Task: estimate the PET-OMat-S (machine-learned potential) result for In₂Ga₂AsP₃ in R3m, no. 160.
Answer: volume per atom 24.7 Å³/atom

Q: What does CHGNet 0.3.0 (machine-learned potential) give for LaPdSn in P6̄2m, no. 189 (under uniaxial strain of +1.5% in the [112̄0] direction)?
A: The volume per atom is 24.7 Å³/atom.

Task: estimate the DFT-PBEsol result for MoNbO₄ in P4̄2₁m, no. 113.
Answer: volume per atom 11.3 Å³/atom

Q: What does vdW-DF2 give for MgGePAs in I2₁2₁2₁, no. 24?
A: The volume per atom is 25.5 Å³/atom.